compound; space group; case; theory; remark; result
pristine RuAl(110); -; "N atom (bonded to 2 C and Al, and to Ru of the surface; one of 2 alike) of intact adsorbed Al(NMe2)3, surface coverage 1.00 nm⁻²"; RPBE ΔSCF on r2SCAN+rVV10 geometries; not checked against measurements; core-level N 1s binding-energy shift (relative to N bonded to 2 C and Al in gaseous Al(NMe2)3, after adding the adsorbate-free surface's work function) -0.19 eV
Si; -; nitrogen interstitial defect, charge +1, atom: N with 3 Si at 1.70 to 1.78 Å, part of the defect; PBEsol ΔSCF on r2SCAN geometries; "such values missed their lab check; one k-point can split like atoms by about 0.3 eV"; N 1s core-level shift with respect to N_Si in the -1 charge state 0.50 eV
4H-SiC; P63mc; interstitial H next to interstitial N, 4H polytype, charge 0, on the C site with 4 Si at 1.88 to 1.90 Å, atom: N with 1 C at 1.41 Å and 2 Si at 1.69 to 1.70 Å, part of the defect; PBEsol ΔSCF on r2SCAN geometries; such values missed their lab check; N 1s core-level shift with respect to N_C in the +1 charge state -2.03 eV
am-SiO₂ with a surface OH concentration of 4.1 per nm²; -; "N atom (in a molecule with no bond to the surface; bonded to H, N and C) of intact adsorbed benzotriazole, surface coverage 0.69 nm⁻²"; PBEsol ΔSCF on r2SCAN+rVV10 geometries; "not checked against measurements; one small patch, and a learned potential made the glass; the surface is metastable, as it has a lower form"; core-level N 1s binding-energy shift (relative to N bonded to H, C and N in gaseous benzotriazole) 0.01 eV
β-Si₃N₄; -; pair made of a phosphorus-for-silicon substitution and a carbon-for-silicon substitution, charge -1, atom: N with 1 P at 1.54 Å and 1 Si at 1.66 Å, 1.5 Å from the defect; HSE06 ΔSCF on r2SCAN geometries; such values missed their lab check; "ΔE_B(N 1s) relative to the same site in the perfect lattice -1.75 eV; N 1s BE shift referenced to the mean over N sites in the pristine host -1.65 eV"
Si(001)–Si₄O₅N₂ interface; -; "N atom (bonded to 4 Si at 1.78 to 1.89 Å; 1.9 Å from the defect's centre; 0.5 Å into the amorphous Si4O5N2 from the interface) at a Si dangling bond (backed by two N and one O) (charge +1; 1.4 Å into the amorphous Si4O5N2 from the interface) in a stack"; HSE06 ΔSCF; "atoms' shifts narrowly missed their lab check; one small model of the interface"; ΔE_B(N 1s) relative to the same atom in the defect-free system 2.00 eV
am-HfO₂ with a surface OH concentration of 6.7 per nm²; -; N atom (bonded to 2 H and N, and to Hf of the surface) of intact adsorbed N2H4, surface coverage 0.84 nm⁻²; HSE06 ΔSCF on r2SCAN+rVV10 geometries; "not checked against measurements; one small patch, and a learned potential made the glass"; ΔE_B(N 1s) relative to N coordinated by 2 H and one N in N₂H₄ gas 0.02 eV
pristine NiAl(110); -; "N atom (bonded to 2 C and Zr; one of 2 alike) of intact adsorbed Zr(NMe2)4, surface coverage 1.08 nm⁻²"; r2SCAN ΔSCF on r2SCAN+rVV10 geometries; "not checked against measurements; the hole is probably overscreened in this small cell"; "N 1s CLS vs. N bonded to 2 C and Zr in gaseous tetrakis(dimethylamido)zirconium(IV), aligned to the vacuum level by adding the adsorbate-free slab's work function 0.04 eV; final-state (screening) part of the N 1s shift (relative to N bonded to 2 C and Zr in gaseous Zr(NMe2)4, after adding the adsorbate-free surface's work function) -1.61 eV"
bare alpha-Al₂O₃ (0001); -; N atom (bonded to 2 N, and to Al of the surface) of intact adsorbed benzotriazole, surface coverage 0.73 nm⁻²; HSE06 ΔSCF on r2SCAN+rVV10 geometries; not checked against measurements; core-level N 1s binding-energy shift (relative to N bonded to 2 N in gaseous benzotriazole) 0.13 eV
TiO₂(001) (anatase, hydroxylated, terminal OH at 4.7 nm⁻²); -; "N atom (in C8H25HfN4; bonded to 2 C and Hf, and to Ti of the surface) of reacted Hf(NMe2)4 (turned into C8H25HfN4 (with H from the slab, on O and Ti)), surface coverage 0.78 nm⁻²"; r2SCAN ΔSCF on r2SCAN+rVV10 geometries; "not checked against measurements; the real surface's full reconstruction is left out; other products may be lower"; "N 1s core-level shift with respect to N bound to 2 C and Hf in gas-phase Hf(NMe2)4 0.20 eV; initial-state contribution to ΔCEBE(N 1s) w.r.t. N bonded to 2 C and Hf in an isolated Hf(NMe2)4 molecule 1.69 eV; screening component of ΔE_B(N 1s) vs. N bound to 2 C and Hf in TDMAH vapor -1.49 eV"
pristine TiN(100); -; N atom (bonded to 3 C, and to Ti of the surface) of intact adsorbed NMe3, surface coverage 0.86 nm⁻²; r2SCAN ΔSCF on r2SCAN+rVV10 geometries; "not checked against measurements; the hole is probably overscreened in this small cell"; "core-level N 1s binding-energy shift (relative to N bonded to 3 C in gaseous NMe3, after adding the adsorbate-free surface's work function) -0.57 eV; final-state (screening) part of the N 1s shift (relative to N bonded to 3 C in gaseous NMe3, after adding the adsorbate-free surface's work function) -2.14 eV"
H/Ru(0001) (1 ML, fcc hollow); -; "N atom (in C6H19N2Si, which has no bond to the surface; bonded to H, 2 C and Si) of reacted SiMe2(NMe2)2 (turned into C6H19N2Si (with H from the slab, with no bond to the surface)), surface coverage 0.99 nm⁻²"; r2SCAN ΔSCF on r2SCAN+rVV10 geometries; "not checked against measurements; other products may be lower; the hole is probably overscreened in this small cell; a charge-transfer final state, so the main line may lie higher"; "chemical shift of the nitrogen 1s binding energy relative to N with 2 C and one Si as neighbours in bis(dimethylamino)dimethylsilane vapour, with the surface's pre-adsorption work function added 3.21 eV; final-state (screening) part of the N 1s shift (relative to N bonded to 2 C and Si in gaseous SiMe2(NMe2)2, after adding the adsorbate-free surface's work function) -1.85 eV"